With PBE, we obtain for Co2Ir (I4/mmm) (at 10 GPa) a net moment of 0.00 μB/atom.

With PBE, we obtain for Zn2InAl3O8 (Cm, monoclinic) (+2% uniaxial strain along [100], other dimensions held) a mean electron mass of 0.28 m_e.

With r2SCAN, we obtain for FeMg3S8 (R-3) a calculated band gap of 0.95 eV.

With PBEsol, we obtain for La2AlNiO6 (P4/mmm, tetragonal) an energy of formation of -2.86 eV/atom.

Calculations on a sheet of cadmium fluoride (+3.2% uniaxial strain along a shortest lattice vector, other dimensions held) with RPBE yield an ionization energy of 8.45 eV.

With LDA, we obtain for Ta2SbVO10 (Pm, monoclinic) (at 5 GPa) a lattice constant a of 6.063 Å, a lattice constant b of 3.676 Å, a lattice constant c of 7.066 Å, a density of 7.346 g/cm³, a mean distance to the nearest neighbour of 1.877 Å and a shortest distance from O to its first shell of neighbours of 1.765 Å.

With r²SCAN+SOC, we obtain for Ba2CaNb3O9 (Cmmm, orthorhombic) a density of states within about 0.4 eV of the Fermi level of 0.239 states/eV per atom.

With r2SCAN, we obtain for LaRu3Pb2 (P6/mmm, hexagonal) a density of states within about 0.2 eV of the Fermi level of 0.891 states/eV per atom, a spin polarisation near the Fermi level of -48.99 % and a largest spin moment on one atom of 0.781 μB.